Computed values

Palladium-site copper (CuPd) in Zr2PtPdAl2 (P-6m2, No. 187) (1-in-6 replacement) was studied in DFT-HSE06 (remark: doubtful), where its substitution energy E_sub equals 1.25 eV. Within OFR2, antimony-site tin (SnSb) in CaPt5Sb (P-1, No. 2) (1-in-6 replacement) (remark: doubtful: it includes the strain energy of another functional's geometry) is found to have a substitution energy E_sub of -0.08 eV. Within DFT-PBEsol, a Zn atom occupying a B lattice site in Hg$_2$CuBSe$_4$ (I$\bar{4}$, No. 82) (1 out of 5) is found to have a substitution energy E_sub of -0.77 eV. The neutral tellurium self-interstitial (Te_i) in MnTe2S6 (C2/m, No. 12) (27-atom supercell) was studied in rVV10 (remark: doubtful: the moment doesn't fit the electron count, so bands are partly filled on this k-mesh), where its total spin moment per cell equals 8.702 μ_B and its maximum atom-resolved spin moment equals 2.711 μ_B. The (010) face of Au3Ge2 (P-1, No. 2) (t_film = 10.5 Å) was studied in DFT (LDA), where its N(E) within ~0.2 eV of EF equals 0.418 states/eV per atom. The (010) face of Au3InSbBi (P21/m, No. 11) (t_film = 8.2 Å) was studied in DFT-HSE06, where its N(E) within ~0.2 eV of EF equals 0.259 states/eV per atom. The (101) surface of Zr5Mo (P4/mmm) (6.4 Å film) was studied in r2SCAN+SOC, where its workfunction equals 3.39 eV. Within r2SCAN+SOC, a neutral silver vacancy defect (VAg) (site 1 of 5) in PtAg15 (P-6m2, No. 187) (32-atom supercell) is found to have a N(E) within ~0.4 eV of EF of 0.283 states/eV per atom. Within MS-PBEl, a neutral interstitial oxygen atom (O_i) in Sc2TeS (P63/mmc, No. 194) (32-atom supercell) is found to have a N(E) within ~0.4 eV of EF of 0.394 states/eV per atom. Within PBEsol+DMFT, LaFe2PN (Cmcm, No. 63) is found to have a largest persistent d-electron local moment in the paramagnet of 0.521 μ_B and a maximum short-time (τ = 0) d-shell moment of 1.892 μ_B. A neutral selenium vacancy defect (VSe) (next to 3 Pt) in TaPtS2Se2 (P3m1, No. 156) (24-atom supercell, referenced to the pure elements) was studied in r2SCAN+rVV10, where its formation energy E_f equals 1.87 eV. A neutral zinc vacancy defect (VZn) (4-fold site) in Ba2MgZn3Al4 (P-4m2, No. 115) (30-atom supercell, referenced to the pure elements) was studied in DFT-PBEsol, where its formation energy E_f equals 1.58 eV. A neutral yttrium-on-magnesium antisite (YMg) in MgY4AuZn2 (R-3m, No. 166) (32-atom supercell) was studied in DFT-r2SCAN, where its average outward displacement of the defect's nearest neighbors equals 0.026 Å and its maximum host-atom displacement equals 0.251 Å. Within DFT-PBEsol, the (11-20) face of Y3C2 (P-3m1, No. 164) (t_film = 7.2 Å) is found to have an electron affinity (EA) of 2.35 eV. The (100) surface of Sc2Ti2Sn2O (I4/mmm) (10.3 Å film) was studied in DFT (LDA) (remark: doubtful: it includes the strain energy of another functional's geometry), where its surface formation energy equals 1.66 J m⁻². Within DFT-r2SCAN, titanium-site niobium (NbTi) (8-fold site) in D88 Ti5Si3 (1-in-20 replacement) is found to have an a of 7.460 Å, a length of lattice vector c of 5.124 Å, an average of the 8 shortest interatomic distances from the doping site of 2.633 Å and a relative change in volume per atom of 0.502 %. Within optPBE-vdW, tungsten-site vanadium in WMo2Se2Te4 (P-6m2, No. 187) (1-in-4 replacement) is found to have a substitution energy E_sub of -0.59 eV. Within AM05, zinc-blende ZnTe is found to have a computed width of the largest electronic gap close to EF of 1.200 eV and a computed gap between the highest occupied and lowest unoccupied levels of 1.200 eV. Experimentally, it has a band gap of 2.25 eV (cubic, 300 K). The (11-20) face of SrNiCuSi (R3m, No. 160) (t_film = 8.1 Å) was studied in DFT-HSE06 (remark: doubtful: it includes the strain energy of another functional's geometry), where its surface formation energy equals 1.12 J m⁻². The (001) surface of TaPt2 (Pnma) (4.3 Å film) was studied in mBEEF, where its N(E) within ~0.2 eV of EF equals 0.560 states/eV per atom. The (100) face of WRu3 (I4/mmm, No. 139) (t_film = 5.7 Å) was studied in TM, where its workfunction equals 4.79 eV. A neutral nitrogen vacancy defect (VN) (next to 6 Ti) in Ti4NbCN4 (I4/mmm, No. 139) (50-atom supercell) was studied in DFT-HSE06, where its N(E) within ~0.4 eV of EF equals 0.329 states/eV per atom. Rh2NiInB (P2/m, No. 10) was studied in DFT-PBEsol, where its N(E) within ~0.4 eV of EF equals 0.392 states/eV per atom. RbKC2 (Pnma) was studied in PET-MAD-S 1.6 (machine-learned potential), where its volume per atom equals 25.5 Å³/atom.